DFT results

According to r2SCAN+rVV10, a cubic Rb$_{2}$O (111)/rhombohedral RbHoO$_{2}$ (0001) stack has an ideal work of separation of 0.162 J/m^2, a d$_{min}$ (film–substrate) of 3.12 Å and an interface dipole potential step ΔV of 0.124 eV.
According to r2SCAN+rVV10, Rh (001) in contact with rutile-structured GeO$_{2}$ (110) has an equilibrium interface separation d$_{eq}$ of 1.74 Å.
At the DFT (r2SCAN) level, PtGe2 on AlGaAs2(110) shows an interface energy per unit area of 0.707 J/m^2.
At the r2SCAN+rVV10 with HSE06 band edges level, a cubic NaBr (100)/orthorhombic SrN$_{6}$ (011) heterostructure shows a band offset VBM(film) − VBM(substrate) of -0.172 eV and a band offset CBM(film) − CBM(substrate) of 0.252 eV.
According to r2SCAN with HSE06 band edges, the V/GaP (110) interface (remark: this method failed a lab check: a barrier's change between two contacts on one III–V crystal; this method failed a lab check: a barrier's change between two nitrides or other such compounds on Si or Ge) has an electron injection barrier of 1.10 eV and a hole injection barrier of 1.14 eV.
At the r2SCAN+rVV10 with HSE06 band edges level, a cubic K$_{2}$SiF$_{6}$ (111)/β-K$_{2}$SO$_{4}$ (100) heterostructure shows a band offset VBM(film) − VBM(substrate) of -3.25 eV and a band offset CBM(film) − CBM(substrate) of -0.627 eV.
At the r2SCAN+rVV10 with HSE06 band edges level, Fm-3m TaN(100) on Pnma Mg2SiO4(100) (remark: this method failed a lab check: a barrier's change between two metals on one substrate) shows an electron injection barrier of 1.58 eV and a hole injection barrier of 5.20 eV.
At the DFT (r2SCAN) level, Na$_{3}$LuF$_{6}$ (#146) shows a bulk modulus B of 46 GPa.
At the HSE06+SOC level, the Zn$_{0.125}$Cd$_{0.875}$Se/Zn$_{0.3125}$Cd$_{0.6875}$Se heterojunction on Zn$_{0.25}$Cd$_{0.75}$Se(001) shows a band offset CBM(second layer) − CBM(first layer) of 0.109 eV, a band offset VBM(first layer) − VBM(second layer) of 0.0102 eV, a calculated E$_{g}$(first layer) of 1.44 eV and a calculated E$_{g}$(second layer) of 1.56 eV.
At the r2SCAN+rVV10 level, Pb (111) in contact with Ti$_{2}$N (110) shows an ideal work of separation of 2.28 J/m^2, a work of adhesion (lesser of the work of separation and twice the metal surface energy) of 0.931 J/m^2, a wetting angle θ of 0 degrees and an equilibrium interface separation d$_{eq}$ of 1.84 Å.
According to r2SCAN+rVV10, a fcc Pt (110)/tetragonal AlInP$_{2}$ (100) [zincblende (110)] stack has a d$_{min}$ (film–substrate) of 2.28 Å and an interface dipole potential step ΔV of 0.448 eV.
At the r2SCAN+rVV10 level, Nb$_{2}$CS$_{2}$/monolayer PtSe$_{2}$ shows a rigid work of separation of 0.306 J/m^2, an interfacial separation d$_{int}$ of 3.26 Å, a work function Φ of the contact of 5.75 eV and a ΔE$_{vac}$ on adding the sheet of -0.285 eV.
At the r2SCAN+rVV10 with HSE06 band edges level, a tetragonal MnF$_{2}$ (110)/wurtz-stannite AgCd$_{2}$GaS$_{4}$ (100) heterostructure shows a band offset VBM(film) − VBM(substrate) of -0.646 eV and a band offset CBM(film) − CBM(substrate) of 1.95 eV.
According to r2SCAN+rVV10, an orthorhombic FeAl$_{3}$Si$_{2}$ (001)/cubic BaZrO$_{3}$ (100) stack (remark: this method failed a lab check: work of separation) has an ideal work of separation of 2.15 J/m^2.
At the r2SCAN+rVV10 with HSE06 band edges level, a cubic CeO$_{2}$ (110)/orthorhombic La$_{2}$TiO$_{5}$ (001) heterostructure shows a band offset VBM(film) − VBM(substrate) of 0.241 eV and a band offset CBM(film) − CBM(substrate) of -1.38 eV.
According to r2SCAN+rVV10 with HSE06 band edges, a cubic SrTiO$_{3}$ (100)/cubic AlP (100) heterostructure, fit 2 has a band offset VBM(film) − VBM(substrate) of -2.33 eV and a band offset CBM(film) − CBM(substrate) of -1.26 eV.
At the r2SCAN+rVV10 level, a fcc Au (111)/cubic ZnS (111)B stack, fit 3 shows a d$_{min}$ (film–substrate) of 2.47 Å and an interface dipole potential step ΔV of 0.450 eV.
At the DFT (r2SCAN) level, Zn4BeSi2O8(O2) (P21) shows a shear modulus G of 40 GPa and a Young's modulus of 108 GPa.
At the r2SCAN+rVV10 level, R-3 BiI3(0001) on Pc Ag2ZnSiS4(010) shows an ideal work of separation of 0.227 J/m^2, a d$_{min}$ (film–substrate) of 3.17 Å and an interface dipole potential step ΔV of -0.300 eV.
According to r2SCAN+rVV10 with HSE06 band edges, a hexagonal Pt$_{2}$B (10$\bar{1}$0) contact to hexagonal AlN (10$\bar{1}$0) (remark: this method failed a lab check: a barrier's change between two metals on one substrate) has an electron injection barrier of 3.12 eV and a hole injection barrier of 2.53 eV.
According to r2SCAN+rVV10, a hexagonal Zr (0001)/hexagonal Ti (0001) stack has an ideal work of separation of 3.88 J/m^2, a d$_{min}$ (film–substrate) of 2.73 Å and a junction contact potential of -0.352 eV.
At the r2SCAN+rVV10 level, a hexagonal ZnO (11$\bar{2}$0)/cubic GaP (100) stack shows an ideal work of separation of 1.57 J/m^2, a d$_{min}$ (film–substrate) of 1.89 Å and an interface dipole potential step ΔV of 0.411 eV.
According to DFT (r2SCAN), WRe3CoIr3 (P-6m2) has a largest atomic magnetic moment of 1.26 μB, a J$_{s}$ of 0.00 T, an absolute spin polarisation at the Fermi level of 0.00 % and a ferromagnetic stabilization energy relative to the lowest competing magnetic order of -8 meV per magnetic atom.
According to r2SCAN+rVV10 with HSE06 band edges, a rock-salt KF (100)/hexagonal LiO (11$\bar{2}$0) heterostructure has a band offset VBM(film) − VBM(substrate) of -3.40 eV and a band offset CBM(film) − CBM(substrate) of 0.638 eV.
At the r2SCAN+rVV10 with HSE06 band edges level, Fm-3m NaCl(100) on Pnma BiCuS2(001) shows a band offset VBM(film) − VBM(substrate) of -1.61 eV and a band offset CBM(film) − CBM(substrate) of 3.87 eV.
According to r2SCAN+rVV10, P4/mmm NbIr(110) on Pm-3m BaZrO3(110) has a d$_{min}$ (film–substrate) of 2.11 Å and an interface dipole potential step ΔV of 1.79 eV.
According to DFT-PBEsol, PtIr2Er (P4/mmm) has a formation energy of -0.64 eV atom⁻¹.
According to r2SCAN+rVV10, a tetragonal GeO$_{2}$ (100)/TiO$_{2}$ (110) [P4$_{2}$/mnm] stack, fit 3 has an ideal work of separation of 0.399 J/m^2, a d$_{min}$ (film–substrate) of 2.02 Å and an interface dipole potential step ΔV of 0.727 eV.
According to r2SCAN+rVV10 with HSE06 band edges, a fluorite CaF$_{2}$ (110)/cubic GaAs (100) heterostructure, fit 4 has a band offset VBM(film) − VBM(substrate) of -6.01 eV and a band offset CBM(film) − CBM(substrate) of 2.17 eV.
At the a learned potential, on a structure that the potential relaxed and DFT didn't level, Zr2OsZn (Fm-3m) shows a volume after relaxation with a machine-learning interatomic potential instead of DFT of 17.86 A^3/atom, an E$_{f}$ (MLIP energy and geometry, not DFT-relaxed) of -0.383 eV atom⁻¹ and an energy relative to competing phases from a machine-learning potential, on a geometry optimized with the potential but not with DFT of 62 meV per atom.
According to r2SCAN+rVV10, Fm-3m LiBr(100) on Fm-3m MnSe(100) has an ideal work of separation of 0.647 J/m^2, a d$_{min}$ (film–substrate) of 2.70 Å and an interface dipole potential step ΔV of -0.483 eV.
According to DFT (r2SCAN), PbHf2O6 (P42/mnm) has an electronic part of the relative permittivity at the r²SCAN level of 4.93.